Compound	Case	Functional	Remark	Result
N dangling bond (backed by two Si) with added H near the interface of Si₃N₄ on the polar faces of Al₀.₂₅Ga₀.₇₅N	1.8 Å inside the a-Si₃N₄ layer, measured from interface 2 with the N-face (0001̄) of Al₀.₂₅Ga₀.₇₅N	DFT (r2SCAN)	one site in one model; shallow levels aren't counted; a lower structure may be missing	stable charge across the gap of Al0.25Ga0.75N 0.00 e
MgF2(110)	reaction Mg* + 2 F* + 2 NH3(g) → Mg vacancy + Mg(NH2)2(g) + 2 HF(g) at a top Mg atom (originally bonded to 5 F), 1.58 nm² cell	r2SCAN+rVV10	this method missed its lab check on which materials etch	overall reaction energy per atom removed 8.88 eV